optB86b-vdW gives cubic GeTe in #225 a magnetic moment of 0.00 μB per atom.
PBEsol gives SrMg$_2$In$_2$ in #139 a formation energy of -0.31 eV per atom.